[SevenNet-l3i5 (machine-learned potential)] KHgNO3Cl2 (space group P63/mmc, #194) (remark: without LO-TO splitting): highest optical phonon frequency at Γ = 1285 cm^-1
[PBEsol] Pd6Au5Cd (space group P2/m, #10) (remark: without LO-TO splitting): highest optical phonon frequency at Γ = 196 cm^-1
[PBEsol] ordered BaMg0.75Cd0.25 (space group P4/mmm, #123) (remark: without LO-TO splitting): highest optical phonon frequency at Γ = 157 cm^-1
[MACE-MPA-0 (machine-learned potential)] TiTe3 (space group P4/mmm, #123) (remark: without LO-TO splitting): highest optical phonon frequency at Γ = 140 cm^-1
[AM05] SrMgAuSi2 (space group I-4m2, #119) (remark: without LO-TO splitting): highest optical phonon frequency at Γ = 422 cm^-1
[HSE06] Ti5Pt4Al (space group P4/mmm, #123) (remark: without LO-TO splitting): highest optical phonon frequency at Γ = 328 cm^-1
[PET-OMat-S (machine-learned potential)] LaY2Co2B2N3 (space group I4/mmm, #139) (remark: without LO-TO splitting): highest optical phonon frequency at Γ = 898 cm^-1
[PET-MAD-S 1.6 (machine-learned potential)] BeZnGe2As4 (space group I-42m, #121) (remark: without LO-TO splitting): highest optical phonon frequency at Γ = 517 cm^-1
[MACE-MPA-0 (machine-learned potential)] Co6PdNi (space group Pmm2, #25) (remark: without LO-TO splitting): highest optical phonon frequency at Γ = 281 cm^-1
[PBEsol] ScPt5P (space group P4/mmm, #123) (remark: without LO-TO splitting): highest optical phonon frequency at Γ = 355 cm^-1
[MACE-MPA-0 (machine-learned potential)] Mn3Fe4Co (space group P2/m) (remark: without LO-TO splitting): highest optical phonon frequency at Γ = 258 cm^-1
[r2SCAN+D3(BJ)] AsCl3 (space group R-3), at 6 GPa (remark: without LO-TO splitting): highest optical phonon frequency at Γ = 386 cm^-1